methylated a-SiO₂ slab modeling SiOCH, bearing 2.8 Si-CH₃ groups and 1.4 OH groups per nm², bis(ethylcyclopentadienyl)ruthenium adsorbed on a full inhibitor layer of acetic acid (bound by AcOH + OH* → C2H3O2* + H2O; 0.7 per nm²), supercell area 1.45 nm², p_gas = 10 Pa / transition-state theory on ωB97M-V//r²SCAN+rVV10 (remark: not checked against measurements; one patch of a glass that a learned potential made; the slab may have a lower form; with estimated vibrations) / log10 of the equilibrium fractional coverage by the intact molecule, ignoring reactions (250 °C): -7.6
sinoite (disilicon dinitride oxide), vacancy–aluminum complex (V_N–Al_Si), charge +1, spin 1/2, about C1 symmetry, nucleus: O with 2 Si at 1.59 to 1.67 Å, 3.65 Å from the atom with the most spin / DD-PBE0 on HSE06 geometries (remark: this charge is never the stable one; not fully relaxed) / isotropic ¹⁷O hyperfine coupling a: -43.0 MHz / axial ¹⁷O hyperfine coupling b (A∥ = a + 2b): -4.72 MHz / quadrupole coupling eQVzz/h of ¹⁷O: -5.69 MHz / net spin on the atom (in its Voronoi cell): 0.036 electrons
amorphous Al₂O₃ with 7.2 OH per 100 Å² of surface, (ethylcyclopentadienyl)(pyrrolyl)ruthenium adsorbed, supercell area 1.11 nm², p_gas = 10 Pa / transition-state theory on optB88-vdW//r²SCAN+rVV10 (remark: not checked against measurements; one patch of a glass that a learned potential made; the slab has a lower form) / log10 of the equilibrium fractional coverage by the intact molecule, ignoring reactions (250 °C): 0.0
Si (elemental silicon), interstitial boron, charge 0, spin 1/2, about Cs symmetry, nucleus: Si with 4 Si at 2.35 to 2.36 Å, 5.61 Å from the atom with the most spin, mean of 2 alike / DD-PBE0 on HSE06 geometries (remark: this charge is never the stable one) / net spin on the atom (in its Voronoi cell): 0.021 electrons
bulk ferroelectric Hf₀.₅Zr₀.₅O₂ (Pca2_1), ordered alloy, at +1% biaxial strain in its (001) plane / PBEsol on r²SCAN+rVV10 geometries (remark: not checked against measurements) / optical permittivity normal to (001): 5.21
one N atom replacing one O atom in amorphous In-Ga oxide (In:Ga atomic ratio 2:1), O site coordinated by two Ga (1.85, 2.23 Å) and two In (2.17, 2.18 Å) in the pristine host / DD-PBE0 (remark: a learned potential made the glass; not checked against measurements, and a related check on crystals missed; a single hole may be bound too weakly; one site in one model) / effective correlation energy U: -0.26 eV
4H-carborundum, vacancy–fluorine complex (V_C–F_C), 4H polytype, charge +2, spin 1/2, on the quasi-cubic site of C and the quasi-cubic site of C, about C1 symmetry, nucleus: Si with 3 C at 1.86 to 1.91 Å and 1 Si at 2.60 Å, 3.2 Å from the atom with the most spin / PBEsol on HSE06 geometries (remark: the isotropic part lacks core polarization) / isotropic ²⁹Si hyperfine coupling a: -183 MHz / axial ²⁹Si hyperfine coupling b (A∥ = a + 2b): -20.7 MHz
gaseous Si2Cl6, name: hexachlorodisilane (HCDS) / ωB97X-D3(BJ) / Si-Si distance: 2.306 Å / Si-Cl distance (center to ligand): 2.028 Å / Cl-Si-Cl angle (at the central atom): 110 degrees / Cl-Si-Si angle (at the central atom): 109 degrees
diamond C(111):H surface (one H per top-layer C), band of the torsion of CH3 bonded to Si (2 modes per cell) at the reacting site after the step C-H* + SiMe3(NMe2) → C-SiMe3* + HNMe2, A_cell = 0.9 nm² / r²SCAN+rVV10 (remark: not checked against measurements; the product may have lower forms; less sure, as it couples to atoms that were held) / infrared intensity (per cell, field normal to the surface): 0.0 km/mol
tetragonal (P42/nmc) HfO₂ co-doped with 6.25 at.% La and 6.25 at.% Nb (cation basis), stress-free, Hf₂₈La₂Nb₂O₆₄ SQS supercell, one configuration / PBEsol (remark: not checked against measurements; the tetragonal cell is distorted, and is tetragonal only on average) / shortest edge of the pseudocubic cell: 5.088 Å / middle edge of the pseudocubic cell: 5.105 Å / longest edge of the pseudocubic cell: 5.186 Å
gas-phase dissociative electron attachment e⁻ + InHMe → InH + CH3⁻ / ωB97M-V//ωB97X-D3(BJ) (remark: not checked against measurements) / thermochemical threshold energy at 0 K: 1.10 eV
GaN (gallium(III) nitride), silver-on-gallium substitution, M_tot = 3 μ_B at q = +1, M_tot = 2 μ_B at q = 0 / r2SCAN (remark: from an extrapolated curve; such barriers missed their lab check, and real ones can be far lower) / classical capture barrier from the configuration-coordinate curves (electron capture at charge +1): 2.23 eV
formation of the OH⁻ fragment ion from gas-phase Si(O)H(OH)⁻ by neutral loss of Si(O)H / ωB97M-V//ωB97X-D3(BJ) (remark: not checked against measurements) / dissociation energy at 0 K: 4.17 eV
the reaction hfac* + N2H4* → Hhfac* + NH2NH* on Ir(111), Hhfac: hexafluoroacetylacetone (enol), hfac: hexafluoroacetylacetonate / optB88-vdW//rev-vdW-DF2 (remark: the same calculation in rev-vdW-DF2 missed its lab check; a lower minimum lies just before the saddle; the top lies below the separated reactants or products) / activation barrier from the separately adsorbed reactants: -0.11 eV
SiO2 on Si(110), model's 97 Si atoms bonded to four Si in the Si in a stack / PBEsol on HSE06 geometries (remark: atoms' shifts narrowly missed their lab check; one small model of the interface; the frozen core made Si's shifts 12% too large in test molecules) / mean initial-state Si 2p binding-energy shift (relative to the mean line inside the Si): -0.02 eV / lowest initial-state Si 2p binding-energy shift (relative to the mean line inside the Si): -0.37 eV / highest initial-state Si 2p binding-energy shift (relative to the mean line inside the Si): 0.19 eV
non-crystalline In–Ga–Zn oxide with [In]:[Ga]:[Zn] = 1:2:1, O atom (neighbours Ga at 1.85 Å (which has 4 O), Zn at 1.94 Å (4 O), In at 2.21 Å (6 O); H at 2.11 Å; 2.11 Å from the defect) at interstitial H (charge 0; as H on metal; nearest metals Zn at 1.8 Å, Ga at 2.2 Å, In at 3.2 Å, In at 3.3 Å and Ga at 3.3 Å) / r2SCAN (remark: a learned potential made the glass; the structure isn't a minimum in HSE06; this form is never the stable one in HSE06) / isotropic ¹⁷O hyperfine coupling: -78.0 MHz / principal ¹⁷O hyperfine value (smallest in size): -44.0 MHz / principal ¹⁷O hyperfine value (middle in size): -44.0 MHz / principal ¹⁷O hyperfine value (largest in size): -147 MHz